| Formula | Space group | Case | Method | Remark | Formation energy [eV] |
|---|---|---|---|---|---|
| BaCo2Ga3 | Cmcm, No. 63 | Ga_Co (q = 0), relative to the pure elements, supercell of 24 atoms | HSE | doubtful: it includes the strain energy of another functional's geometry | -0.67 |